{"formula": "amorphous GaZnO_x (Ga/Zn = 5/1)", "case": "Ga atom (bonded to 5 O at 1.89 to 2.09 Å), defect-free, quenched sample 2", "xc": "HSE06 on r2SCAN geometries", "remark": "such values missed their lab check; a learned potential made the glass", "quadrupole interaction constant C_Q of the ⁷¹Ga nucleus [MHz]": -19.3}
{"formula": "O on Cl-saturated Ge(100)-2×1 (one Cl per dimer atom)", "case": "coverage 0.78 per nm²", "xc": "HSE06-D3//r2SCAN+rVV10", "remark": "not checked against measurements; a bond of the surface opens", "adsorption energy, defined as E(adsorbate/surface) − E(surface) − E(free adsorbate) [eV]": -5.21, "adsorption energy relative to ½ O₂ [eV]": -2.50}
{"formula": "4H-SiC", "case": "Ru in an interstitial position", "xc": "HSE06", "remark": "a lower state may be missing; less sure for a partly filled d or f shell; the host's gap may be too narrow; this method missed its lab check", "(2+/+) CTL above the VBM [eV]": 2.10, "(2+/+) CTL below the CBM [eV]": 1.04, "(+/-) CTL above the VBM [eV]": 2.20, "(+/-) CTL below the CBM [eV]": 0.94, "(-/2-) CTL above the VBM [eV]": 2.43, "(-/2-) CTL below the CBM [eV]": 0.71}
{"formula": "adsorbed CHCHCHCHCH on Ni/Si-terminated NiSi(111)", "xc": "optB88-vdW//rev-vdW-DF2", "remark": "the same calculation in rev-vdW-DF2 missed its lab check", "ΔE_f [CH₄(g)/H₂(g) reference] [eV]": 4.72}
{"formula": "Zr", "sg": "P6₃/mmc", "case": "N in an interstitial position, most stable site, N next to 6 Zr, N taken from NH3 with release of H2", "xc": "r²SCAN", "remark": "this method missed its lab check on heats of solution", "heat of solution without zero-point correction [eV]": -3.16, "dissolution energy including zero-point vibrational energy [eV]": -3.59}
{"formula": "monoclinic Ga₂O₃", "case": "H in an interstitial position adjacent to a C atom occupying an O lattice site, charge +3, at a 3-fold site of O, C1 but nearly Cs symmetry", "xc": "RPBE at r2SCAN's lattice", "length of the defect's C-H bond [Å]": 1.094}
{"formula": "additional N atom in a-Ti₄₂Si₈N₅₀", "case": "mean over cells, most stable site half filled in equilibrium with ideal N2 gas", "xc": "RPBE on rescaled r2SCAN geometries", "remark": "not checked against measurements; the glass itself settled at a site, which makes this unsure; a most stable site has a host atom moved to another place, and a lower one may have been missed; a learned potential made the glass", "log10 of the gas pressure in bar at 25 °C": -47.1, "log10 of the gas pressure in bar at 100 °C": -35.8, "log10 of the gas pressure in bar at 400 °C": -15.9}
{"formula": "amorphous In-Ga-Zn oxide (In:Ga:Zn = 3:1:1)", "case": "O atom (bonded to 3 In and 1 Zn at 2.07 to 2.20 Å), defect-free, quenched sample 2", "xc": "HSE06 on r2SCAN geometries", "remark": "such values missed their lab check; a learned potential made the glass", "¹⁷O NMR quadrupolar coupling parameter C_Q [MHz]": 2.60}
{"formula": "the gas-phase dissociative electron attachment e⁻ + MoMeCl2 → MoMeCl + Cl⁻", "xc": "PBE0-D3(BJ)//ωB97X-D3(BJ)", "remark": "not checked against measurements", "thermodynamic threshold (T = 0 K) [eV]": 0.54}
{"formula": "amorphous InGaZnO4 with 6.9 OH per nm²", "case": "surface Ga atom (bonded to 3 O, and to C of the adsorbate; 2.2 Å below the adsorbate-free surface's top heavy atom) beside intact adsorbed CO, coverage 0.86 per nm²", "xc": "PBEsol ΔSCF on r2SCAN+rVV10 geometries", "remark": "its lab check passed, but had no case like this; one small patch, and a learned potential made the glass; the surface is metastable, as it has a lower form; its calibration, in a metal, may not carry over; at best metastable, as a reacted form is lower; a bond of the surface opens", "Ga 2p3/2 core-electron binding energy (CEBE) from the adsorbate-free substrate's vacuum level on a scale anchored to one measured line [eV]": 1121.82}
{"formula": "layered hexagonal (held flat) AlN with Ca on 4.17% of the cation sites and Si on 4.17% of the cation sites", "case": "stress-free, one quasi-random Al44Ca2Si2N48 cell", "xc": "r²SCAN", "remark": "not checked against measurements", "energy difference from the wurtzite phase, E − E_wurtzite [meV per formula unit]": 253.2}
{"formula": "periodic bulk crystal of FeCl₂", "sg": "C2/m", "case": "etch reaction FeCl2(s) + 2 Hacac(g) → Fe(acac)2(g) + 2 HCl(g)", "xc": "rev-vdW-DF2//r2SCAN+rVV10", "remark": "only r2SCAN+rVV10 has a lab check's verdict", "overall reaction energy per removed atom [eV]": 1.42}
{"formula": "wurtzite AlN", "case": "As atom occupying a N lattice site, charge +1, spin 1/2, about C3v symmetry, nucleus: Al with 4 N at 1.90 to 1.91 Å, 3.13 Å from the atom with the most spin", "xc": "PBEsol on HSE06 geometries", "²⁷Al quadrupolar coupling constant [MHz]": 1.14, "net unpaired spin inside the atomic Voronoi polyhedron [electrons]": 0.005}
{"formula": "bare Pt(111)", "case": "reaction Hf(NMe2)4 → Hf(NMe2)3* + NMe2* (Hf(NMe2)4 = tetrakis(dimethylamido)hafnium) at a full inhibitor layer of 3-hexyne (bound by hexyne → C6H9* + ½ H2; 3.0 per nm²), less one molecule per cell,, 1.67 nm² cell", "xc": "rev-vdW-DF2//r2SCAN+rVV10", "remark": "not checked against measurements", "reaction energy to the adsorbed products, relative to the separated reactants [eV]": 0.84}
{"formula": "reaction cyclo[C(CH2CH3)CH2CH2CHCH]* → EtCpH* + H* on Co/Si-terminated CoSi2(110)", "case": "EtCpH: 1-ethylcyclopentadiene", "xc": "rev-vdW-DF2", "remark": "this method missed its lab check", "forward activation barrier from the adsorbed reactant [eV]": 0.66}
{"formula": "one added water molecule (whole or as two hydroxyls) in amorphous In-Ga-Zn oxide (In:Ga:Zn = 4:2:3)", "case": "mean over sites beside voids", "xc": "HSE06 (relaxed in HSE06)", "remark": "a learned potential made the glass; not checked against measurements, and a related check on crystals missed", "E(2 OH) − E(intact molecule) [eV]": -0.57}
{"formula": "gas-phase dissociative electron attachment e⁻ + GaMe(SiMe3) → Ga(SiMe3)⁻ + CH3", "xc": "CCSD(T)//ωB97X-D3(BJ)", "remark": "not checked against measurements", "thermodynamic threshold (T = 0 K) [eV]": 1.24}
{"formula": "the gas-phase reaction GaH3(AsH3) → GaH3 + AsH3", "xc": "ωB97M-V//PBE0-D3(BJ)", "remark": "this method missed its lab check", "DH_298 (bond dissociation enthalpy) [kJ mol⁻¹]": 34.3, "ΔG_r at 298 K and 1 bar [kJ mol⁻¹]": -1, "ΔG_r at 500 K and 1 bar [kJ mol⁻¹]": -25, "ΔG_r at 700 K and 1 bar [kJ mol⁻¹]": -48}
{"formula": "cleavage of hydrogen from surface-bound SiH₃I, with SiH₂I and H both staying adsorbed, on NiSi₂(111) terminated by silicon", "xc": "rev-vdW-DF2", "transition-state Si–H bond length for the bond being broken [Å]": 1.69, "TS imaginary mode frequency with a frozen slab (absolute value) [cm⁻¹]": 456, "Bader charge on the adsorbate in the transition state (net) [e]": -0.20, "zero-point energy correction to the forward activation energy [eV]": -0.11}
{"formula": "pristine (110) facet of W", "case": "ordered monolayer of the carboxylic acid C19H38O2 (R-COOH → RCOO* + ½ H2, R = octadecyl), 3.54 molecules per nm², 1 per cell", "xc": "rev-vdW-DF2", "remark": "this kind of calculation missed its lab check; such changes were mostly too negative; a carboxylate has bent over, and binds through its carbon too", "WF shift vs. uncoated substrate [eV]": -1.10}
{"formula": "I in place of one Ni atom 2.1 Å below the Al/Ni-terminated NiAl(110) surface", "xc": "RPBE on rescaled rev-vdW-DF2 geometries", "remark": "the same calculation in rev-vdW-DF2 missed its lab check on pure metals; metastable, as a structure with a displaced host atom lies over 1 eV lower", "substitutional defect formation energy E_f (I source: gaseous HI − ½ H₂, Ni sink: ferromagnetic solid Ni) [eV]": 5.36, "segregation energy E_seg with respect to the same type of site at a depth of 4.2 Å (negative if this site is favoured) [eV]": -1.03}
{"formula": "amorphous Ga-Zn oxide (Ga:Zn = 1:1)", "case": "Ga atom (neighbours O at 1.79, 1.83 and 1.86 Å; nearest metal Zn at 2.69 Å; 1.68 Å from the defect) with the most spin in its sphere at an O vacancy (charge +1; the missing O was bonded to 2 Ga and 1 Zn; nearest metals Ga at 1.7 Å, Ga at 1.9 Å, Zn at 2.6 Å, Zn at 2.8 Å and Ga at 3.3 Å)", "xc": "HSE06 on r2SCAN geometries", "remark": "a learned potential made the glass; it may ionize in a larger cell; this form is never the stable one in HSE06", "site-projected s spin magnetisation (PAW sphere) [electrons]": 0.077, "on-site p spin magnetisation within the PAW radius [electrons]": 0.085, "d component of the site-projected spin magnetisation (PAW sphere) [electrons]": 0.014}
{"formula": "surface step RuO₃(OH)* + H* → RuO₃* + H₂O* on the (101̄5) face of ruthenium", "xc": "rev-vdW-DF2", "remark": "the saddle is only one stage's, and another may be higher; DFT didn't follow the whole path", "transition-state Ru–O bond length for the bond being broken [Å]": 2.03, "transition-state O–H distance for the bond being formed [Å]": 1.48, "TS imaginary mode frequency with a frozen slab (absolute value) [cm⁻¹]": 1082, "Bader charge on the adsorbate in the transition state (net) [e]": -1.71, "zero-point energy correction to the forward activation energy [eV]": -0.09}
{"formula": "Ge-O bond breaking by H₂O₂(aq), without O-O scission, in GeO₂ modeled as a GeCl₃-OGeH₃ cluster", "case": "3 further explicit waters, etchant at 1 mol/L, associative path", "xc": "ωB97M-V/SMD//B3LYP-D4", "remark": "this method missed its lab check; in ωB97M-V/SMD it lies below a neighboring minimum, so is no barrier from that side", "ΔG‡ of TS5 measured from the separated reactants (H-transfer step, 25 °C) [kJ mol⁻¹]": 51.7, "Gibbs energy of the sixth transition state relative to the separated reactants (H transfer, 25 °C) [kJ/mol]": 48.4}
{"formula": "Si(111) covered with adsorbed hydrogen", "case": "reaction SiH3(g) + H* → SiH4(g) (abstraction by a radical) at a surface Si atom, 1.15 nm² cell", "xc": "RPBE//r2SCAN+rVV10", "remark": "not checked against measurements", "E(pre-reaction complex) − E(surface) − E(gas-phase reactant) [eV]": 0.07, "ΔE from infinitely separated reactants to infinitely separated products [eV]": -0.53, "pre-desorption reaction energy E_rxn (vs. separated reactants) [eV]": -0.45, "desorption energy E_des of the gaseous product [eV]": -0.09}
{"formula": "Fe substituting for Ti at the 180° domain wall on (100) in tetragonal BaTiO₃", "case": "with a and b clamped to SrTiO3, charge -1, defect at (0.5, 0.5, 0.5) of the non-polar parent's cell, one defect per 65 Å² of wall, wall moving held flat", "xc": "PBEsol on r2SCAN+rVV10 geometries", "remark": "not checked against measurements; uncorrected for its images' field, which can attract the wall", "activation energy of the single wall step that crosses the defect, taken in the easier direction [eV]": 0.195, "E_b (wall step through the defect, harder direction) [eV]": 0.196, "overall energy barrier for the domain wall to pass the defect, easier direction [eV]": 0.314, "overall activation energy for the domain wall to cross the defect, harder direction [eV]": 0.314}
{"formula": "amorphous GaZnO_x (Ga/Zn = 1/5)", "case": "Zn atom (neighbours O at 2.01, 2.06 and 2.11 Å; nearest metal Zn at 2.92 Å; 2.1 Å from the defect) with the most spin in its sphere at an O vacancy (charge +1; the missing O was bonded to 4 Zn; nearest metals Zn at 1.8 Å, Zn at 2.1 Å, Zn at 2.3 Å, Zn at 2.5 Å and Zn at 3.4 Å)", "xc": "LAK on r2SCAN geometries", "remark": "a learned potential made the glass; this form is never the stable one in HSE06", "site-projected s spin magnetisation (PAW sphere) [electrons]": 0.066, "on-site p spin magnetisation within the PAW radius [electrons]": 0.041, "d component of the site-projected spin magnetisation (PAW sphere) [electrons]": 0.006}
{"formula": "amorphous indium gallium zinc oxide with an atomic ratio of In:Ga:Zn = 4:1:1", "case": "In atom (bonded to 6 O; 3.79 Å from the defect) at interstitial H (charge -1; as H on metal; nearest metals In at 1.8 Å, In at 2.1 Å, Zn at 2.2 Å, Zn at 2.8 Å and Ga at 3.0 Å)", "xc": "HSE06 on r2SCAN geometries", "remark": "such values missed their lab check, which had only other elements; a learned potential made the glass; the structure isn't a minimum in HSE06; usually not the lowest form at this charge", "¹¹⁵In NMR quadrupolar coupling parameter C_Q [MHz]": 361}
{"formula": "Fe–Pt pair (neutral atoms, isolated)", "case": "lowest electronic state found, relative to the separate atoms", "xc": "scalar-relativistic Hartree-Fock", "remark": "not checked against measurements; lacks spin-orbit coupling, which matters here", "interaction energy at a separation of 1.6 Å [eV]": 10.99, "interaction energy at a separation of 1.8 Å [eV]": 4.111, "interaction energy at a separation of 2 Å [eV]": 1.164}
{"formula": "Al₅Y₃O₁₂ garnet", "case": "Sn atom occupying an Al lattice site, on the 16a site with 6 O neighbours at a mean 1.92 Å, with the pure elements as reservoirs", "xc": "HSE06", "remark": "not checked against measurements", "formation energy with the Fermi level at midgap [eV]": 4.11, "q minimizing the formation energy E_f(q) at E_F = E_g/2 above the VBM [e]": 1, "E_f(q = +1, E_F = E_VBM) [eV]": 0.96, "E_f(q = -1, E_F = E_VBM) [eV]": 11.84}
{"formula": "gas-phase formation of Sn(NH₂NH)Cl₃ and HCl from SnCl₄ and N₂H₄ by protonolysis", "xc": "ωB97M-V//ωB97X-D3(BJ)", "remark": "this method missed its lab check on activation energies; the saddle lies below the separated products", "singlet TS enthalpy relative to isolated reactants (T = 298 K) [kJ mol⁻¹]": 52.9}
{"formula": "gas-phase reaction ZrEt4 + NH3 → ZrEt3(NH2) + C2H6", "xc": "PBE0-D3(BJ)", "remark": "not checked against measurements", "reaction enthalpy at 298 K [kJ mol⁻¹]": -117.7, "entropy of reaction at 298 K and 1 bar [J/(mol K)]": 4}